First-principles data

Within r2SCAN+rVV10, lone Pd atom on a one-layer-thick, defect-free h-BN membrane without a substrate (at its adsorption site) is found to have a QB(Pd) of 0.06 e, a Pd magnetic moment (Hirshfeld) of 0.00 μB, a net spin moment of 0 μB and a shortest Pd–N interatomic distance of 2.12 Å.
one Pd atom on free-standing pristine monolayer 1T-PtS2 (where it lands) was studied in r2SCAN+rVV10, where its QB(Pd) equals 0.26 e, its Pd magnetic moment (Hirshfeld) equals 0.00 μB, its net spin moment equals 0 μB, its shortest Pd–S interatomic distance equals 2.43 Å and its shortest Pd–Pt interatomic distance equals 2.78 Å.
Within r2SCAN, Pd diffusing by the vacancy mechanism in AlRu (Pm-3m) (replacing ruthenium, with a ruthenium-site vacancy as its partner) is found to have a q_Bader(Pd) at the transition state of -1.55 e, a local magnetic moment on Pd in the transition state of 0.0 μB, a relaxation volume at the saddle point of 3.2 Å^3, a d_min(Pd-Al) at the TS of 2.61 Å and a d_min(Pd-Ru) at the TS of 2.89 Å.
Within r2SCAN on r2SCAN+rVV10 geometries, a surface Pd atom (bonded to 9 Pd, and to Cl of the adsorbate; level with the adsorbate-free surface's top heavy atom; one of 3 alike) beside the adsorbed product of the step MoO2Cl2 → MoO2Cl* + Cl* on bare Pd(111) (coverage 0.95 per nm²) (remark: the product may have lower forms) is found to have an initial-state Bader charge of Pd (no core hole) of 0.09 e and a final-state Bader charge of Pd, including the core-hole charge of 0.26 e.
single Pd atom on freestanding 1T-ZrS2 monolayer with two S vacancies at nearest sites on opposite faces (at its adsorption site) was studied in r2SCAN+rVV10, where its QB(Pd) equals -0.82 e, its Pd magnetic moment (Hirshfeld) equals 0.00 μB, its net spin moment equals 0 μB and its shortest Pd–Zr interatomic distance equals 2.65 Å.
Interstitial Pd at the coherent twin boundary on (111) in Ge (Fd-3m) (charge 0) was studied in r2SCAN (VASP), where its Bader charge of Pd at the lowest-energy site in the fault equals -0.3 e, its d_min(Pd–Ge) at the minimum-energy site in the fault equals 2.472 Å, its Bader charge on Pd in the bulk-like region far from the fault equals -0.3 e, its distance from Pd to its nearest Ge neighbor in the bulk-like region far from the fault equals 2.471 Å and its relaxation volume far from the fault equals 15.2 Å^3.